| Compound | Symmetry | Theory | Result |
|---|---|---|---|
| Y2InSbTe6 | Cm, #8 | HSE06+D3(BJ) | calculated Eg (direct) 1.282 eV; harmonic mean of the directional hole effective masses 0.362 m_e |
| ordered In0.5Ga1.5AsN | Pm, #6 | r2SCAN+D4 | calculated E_gap 0.00 eV |